Calculated properties

Crystal & Space group & Theory & Plasma frequency ωp [eV] & vF,rms [×10⁵ m/s] & Resistivity–mean free path product (ρλ) [×10⁻¹⁶ Ω m²] & Lowest plasma frequency ωp [eV] & Maximum Drude plasma frequency [eV] & Product of resistivity and electron mean free path along the most favourable axis [×10⁻¹⁶ Ω m²] \\
\hline
tetragonal In₅MgPt & P4/mmm & r2SCAN & 6.69 & 10.2 & 12.0 & 6.34 & 6.85 & 11.7 \\
hexagonal BaIn₆Pd₄ & P6̄m2 & r2SCAN & 4.81 & 7.68 & 17.3 & 3.82 & 6.33 & 10.7 \\
Ca3YAg4 & P4/mmm & r2SCAN & 5.39 & 6.05 & 11.3 & 5.19 & 5.48 & 10.8 \\
Ca4AuSn3 & P4/mmm & r2SCAN & 5.52 & 8.94 & 15.7 & 2.32 & 6.56 & 11.3 \\